Computed values

crystal	symmetry	functional	formation energy [eV/atom]	experiment
beryllium dichloride (BeCl2)	P-3m1	vdW-DF3-opt2	-1.4	BeCl2 (phase not stated): formation enthalpy = -118.25 kcal/mol, or -1.7093 eV/atom (single crystal, 298 K, solution calorimetry in HCl)
Th5O8Se2	I4/mmm	r²SCAN	-3.8	-